r2SCAN+D3(BJ)-ATM gives CdZn2S3 (P31m) a ΔH_f of -1.0 eV atom⁻¹.

LDA predicts that tetragonal intermetallic Cr12Ga2Sn (I4/m, #87) has a N(E) within ~0.4 eV of E_F of 0.690 states/eV per atom.

r²SCAN gives a (100)-oriented surface of tetragonal intermetallic SrCa2Ga2 (I4/mmm, #139) (14.5 Å thin film) a WF of 2.7 eV.

PBEsol predicts that a (11-20)-oriented surface of rhombohedral intermetallic RuPt (R-3m, #166) (6.8 Å thin film) has a WF of 5.0 eV.

SevenNet-l3i5 (machine-learned potential) gives monoclinic intermetallic VPd6Cu2 (C2/m, #12) a VRH shear modulus G of 44.65 GPa, an E_Hill of 122.5 GPa, a highest Γ-point phonon frequency of the simulation cell of 199.0 cm^-1, a polycrystalline Poisson's ratio ν (Hill average) of 0.372, a longitudinal wave velocity of the polycrystalline aggregate of 4.585 km s⁻¹ and a polycrystalline transverse sound velocity of 2.068 km s⁻¹.

PBEsol+DMFT gives a (110)-oriented surface of tetragonal intermetallic V2FeNiSn2 (I-42d, #122) (4.1 Å thin film) a largest persistent d-electron local moment in the paramagnet of 1.851 μ_B, a max. instantaneous d moment of 2.577 μ_B and a quasiparticle mass enhancement of 2.423.

MACE-MPA-0 (machine-learned potential) gives Pd5Ni7 (C2/m) a lowest zone-center optical phonon frequency (negative if imaginary) of 63.31 cm^-1.

PBEsol predicts that the (100) surface of ScPd7Ge2 (I4/mmm) (4.0 Å film) has a WF of 4.5 eV.

PET-MAD-S 1.6 (machine-learned potential) predicts that the V_Au^{0} defect (site 3 of 4) in triclinic intermetallic La3Au8Al3 (P-1, #2) (vs. pure elements, 28 atoms/cell) has a formation energy of 1.5 eV.

HSE06 gives a neutral Rb antisite on the K site in I3 K2 Rb1 (No. 164) (cell size N_atoms = 24) a calculated largest E_g near the Fermi energy of 4.900 eV and a calculated electronic gap between occupied and empty levels of 4.900 eV.

PET-OMat-S (machine-learned potential) predicts that Co4GaSe8 (F-43m) has a VRH shear modulus G of 28.67 GPa, an E_Hill of 74.21 GPa, an elastic modulus C11 of 91.17 GPa, an elastic modulus C12 of 44.51 GPa, an elastic modulus C44 of 32.91 GPa and a polycrystalline Poisson's ratio ν (Hill average) of 0.294.

B3PW91 predicts that monoclinic HfPt2Se3Te3 (Cm, #8) (remark: doubtful) has a calculated largest E_g near the Fermi energy of 0.695 eV and a calculated electronic gap between occupied and empty levels of 0.695 eV.

r²SCAN predicts that orthorhombic ordered AgZn2Al0.5Ga0.5O4 (Amm2, #38) has a calculated band-gap energy of 0.6 eV.

PBEsol gives orthorhombic intermetallic Ni4Cu2Ag (Amm2, #38) a calculated band-gap energy of 0.0 eV.

GAM predicts that orthorhombic HfZr3P3O (Immm, #71) has a N(E) within ~0.4 eV of E_F of 0.540 states/eV per atom.

r²SCAN predicts that orthorhombic intermetallic Y2Ni2Ga (Immm, #71) has a cell length a of 4.173 Å, a b of 5.333 Å, a lattice constant c of 8.242 Å, a density ρ of 6.607 g/cm³, an average nearest-neighbor distance of 2.634 Å and a mean nearest-neighbour (NN) distance of gallium for a coordination number of 4 of 2.527 Å.

r²SCAN predicts that orthorhombic ordered Ba0.5Sr0.5Se0.25Te0.75 (Cmmm, #65) has a m_h* (harmonic average over directions) of 0.479 mₑ, a VRH shear modulus G of 21.04 GPa, an E_Hill of 52.44 GPa, a mixing energy relative to Ba4SeTe3 and Sr4SeTe3 in the Cmmm structure of 16.08 meV/atom, a polycrystalline Poisson's ratio ν (Hill average) of 0.246 and a longitudinal wave velocity of the polycrystalline aggregate of 3.599 km s⁻¹.

r2SCAN+rVV10 predicts that orthorhombic intermetallic Ti3Ga (Pmmn, #59) has a N(E) within ~0.2 eV of E_F of 0.760 states/eV per atom.

PBEsol predicts that rhombohedral ordered IrSbTe0.25S0.75 (R3, #146) has a ΔH_f of -0.5 eV atom⁻¹.

SOGGA predicts that a neutral La-on-Ga antisite (site 2 of 3) in La2Ir3AgGa4 (P-4m2) (30-atom cell, from the pure elements) (remark: doubtful: it includes the strain energy of another functional's geometry) has a formation energy of 0.4 eV.

HSE03 predicts that monoclinic Mg4SnS3Te2 (Cm, #8) has a calculated band-gap energy of 1.0 eV.

PBEsol+U gives the O_i^{0} defect in tetragonal intermetallic MoRh2Al (P4/mmm, #123) (supercell of 32 atoms) a N(E) within ~0.4 eV of E_F of 0.390 states/eV per atom.

HSE06 gives the V_Zr^{0} defect (site 2 of 3) in monoclinic Zr8CO3 (C2/m, #12) (vs. pure elements, 36 atoms/cell) (remark: doubtful: it includes the strain energy of another functional's geometry) a formation energy of 2.9 eV.

optB88-vdW gives the V_Mo^{0} defect in orthorhombic MoSi3C4 (Pmm2, #25) (vs. pure elements, 32 atoms/cell) (remark: doubtful: it includes the strain energy of another functional's geometry) a formation energy of 2.2 eV.

mBEEF predicts that Mg2YPd (Cmcm) has a N(E) within ~0.2 eV of E_F of 0.552 states/eV per atom.

PBEsol predicts that the Rh_Mn^{0} defect in cubic intermetallic TiMnRhSn (F-43m, #216) (vs. pure elements, 32 atoms/cell) has a formation energy of -0.8 eV.

OFR2 gives the I_Se defect in tetragonal Y5SnSe4 (yttrium tin selenide) (I4/m, #87) (site fraction 1/12) a N(E) within ~0.4 eV of E_F of 0.445 states/eV per atom.

PBEsol+DMFT predicts that the V_Ti^{0} defect in tetragonal intermetallic TiW2Al5 (P4/mmm, #123) (supercell of 32 atoms) has a largest persistent d-electron local moment in the paramagnet of 0.188 μ_B and a max. instantaneous d moment of 1.582 μ_B.

TASK gives tetragonal intermetallic BaAgIn6 (P4/mmm, #123) a N(E) within ~0.4 eV of E_F of 0.292 states/eV per atom.

PBEsol predicts that the H_O defect in tetragonal La3SnO2 (lanthanum tin oxide) (I4/mmm, #139) (site fraction 1/10) has a N(E) within ~0.4 eV of E_F of 0.502 states/eV per atom.

r2SCAN+D3(BJ) gives a sheet of ZnIn2S4 (R3m) (1 layer) an energy of cleavage of 0.6 J/m².

MS-PBEl gives the Zr_Y defect (20-fold site) in rhombohedral intermetallic Y3Ag2Al7 (R-3m, #166) (dopant: Zr, 8.33%) a N(E) within ~0.4 eV of E_F of 0.342 states/eV per atom.